DFT-r2SCAN gives an O vacancy holding two H (charge +2) in InGaZnO<sub>4</sub> (amorphous, low density, 5.53 g/cm³) (remark: not checked against measurements; a learned potential made the glass; without the cell's charged background, about 0.2 eV higher per unit of positive charge; with the core hole its sign may differ; some sites include a lasting rearrangement of the glass) an initial-state O 1s binding energy shift (averaged over non-hydroxyl O within 4 Å of the defect, relative to the same atoms in the defect-free structure, mean of 8 sites) of 0.21 eV, an initial-state chemical shift of the O 1s binding energy (average for O up to 4 Å from the defect, OH groups excluded, relative to their own defect-free values, lower end of the range over 8 sites) of 0.13 eV and a maximum over 8 defect sites of the mean initial-state O 1s core-level binding-energy shift of non-hydroxyl O atoms within 4 Å of the defect, relative to the same atoms without the defect of 0.29 eV.